First-principles data

We ran r2SCAN meta-GGA on YbSn3 [Pm-3m] and found that its K_0 is 55 GPa.
We ran HSE06 hybrid DFT on yavapaiite-type BaHf(PO4)2 and found that its ε_∞ is 2.71, its lowest Γ-point optical vibrational wavenumber is 34 cm⁻¹ and its top of the phonon spectrum at Γ with the LO–TO correction applied is 1216 cm⁻¹.
We ran AMSET without the carriers' screening of phonons (r2SCAN's bands fitted to HSE06's, with spin-orbit coupling) on CdZnSeS [R3m] and found that its AMSET-calculated hole mobility μ_h at 600 K is 13 cm² V⁻¹ s⁻¹, its p-type PF_max (AMSET, 600 K) is 5.3 μW/(cm K²), its AMSET thermopower at 600 K for 10¹⁹ cm⁻³ hole doping is 354 μV/K, its maximum p-type thermoelectric figure of merit at 600 K (assumed κ_L) is 0.24, its AMSET hole mobility along the second-best axis at 600 K is 19 cm² V⁻¹ s⁻¹ and its polar optical phonon scattering rate of holes in the pure crystal at 600 K is 177.7 per ps.
When SrBiMn2O6 [I4mm] is calculated with r2SCAN+rVV10, the hyperbolic bandwidth is 0.00 eV, the chroma C* is 17, the CIE 1976 lightness (L*) is 41, the red–green coordinate a* is 16, the b* is -7 and the minimum plasma energy over polarizations is 3.22 eV.